Calculated properties

PBE0-D3(BJ)//ωB97X-D3(BJ) run on gaseous SI⁺, triplet, cation of: sulfur monoiodide (remark: the singlet is spin-contaminated, so the true gap is probably about twice this) finished: electronic energy of the singlet state with respect to the triplet state = 0.25 eV
B2GP-PLYP-D3(BJ)//ωB97X-D3(BJ) run on gaseous MoH(CO)2⁻, triplet, anion of: dicarbonylhydridomolybdenum (remark: a ground state's spin is unsure) finished: electronic energy of the singlet state with respect to the triplet state = -0.16 eV
r²SCAN-D4//ωB97X-D3(BJ) run on gaseous W(CO)(NO)⁺, triplet, cation of: carbonyl(nitrosyl)tungsten (remark: the singlet is spin-contaminated, so the true gap is probably about twice this; a ground state's spin is unsure) finished: electronic energy of the singlet state with respect to the triplet state = 0.18 eV
ωB97M-V//ωB97X-D3(BJ) run on gaseous RuHF2⁻, triplet, anion of: difluorohydridoruthenium (remark: the singlet is spin-contaminated, so the true gap is probably about twice this) finished: electronic energy of the singlet state with respect to the triplet state = 0.34 eV